Within DD-RSH-CAM, Li2MgH4 (Imma, No. 74) is found to have a calculated energy by which the lowest direct gap exceeds the band gap with the DD-RSH-CAM functional of 0.45 eV.
Within DD-RSH-CAM with spin-orbit coupling, HgICl (I212121) is found to have a calculated energy by which the lowest direct gap exceeds the band gap with the DD-RSH-CAM functional of 0.00 eV.